HSE06 predicts that CoCu2In2 (space group P3m1) (at 8 GPa) (remark: doubtful) has a maximum local spin moment of 1.935 μ_B.
PET-OMat-S (machine-learned potential) gives NaIrS2 (space group P-3m1) (remark: without LO-TO splitting) a highest-frequency Γ mode without LO–TO splitting of 342 cm⁻¹.
r²SCAN gives tetragonal intermetallic PdCu3 (space group I4/mmm) an a of 3.710 angstrom, a c lattice constant of 7.202 angstrom, a mass per unit volume of 9.954 g/cm3, a mean nearest-neighbour distance of 2.585 angstrom and a minimum distance from Pd to any other atom of 2.585 angstrom.
HSE06 gives tetragonal intermetallic Sc4Zr (space group I4/m) (remark: without LO-TO splitting) a highest-frequency Γ mode without LO–TO splitting of 219 cm⁻¹.
vdW-DF-C09 gives MgYAu2Zn2 (space group P-3m1) a volume of 18 Å3/atom.
HSE06 gives hexagonal titanium cobalt silicide TiCoSi (space group P-62m) (remark: doubtful: the average over energy may be far from the value at the Fermi level itself, and can even change the other way) a density of states N(E) averaged over approximately EF ± 0.2 eV of 0.339 states/eV per atom.
PET-OMat-S (machine-learned potential) predicts that NaSbSe2 (space group R-3m) (-0.75% biaxial strain in the (11-20) plane) has a strain energy of 0.666 meV per atom and a half-trace of the in-plane stress tensor (compression negative) of -0.554 GPa.
PBEsol predicts that tetragonal LaPdSiN (space group P4/nmm) (remark: without LO-TO splitting) has a highest-frequency Γ mode without LO–TO splitting of 788 cm⁻¹.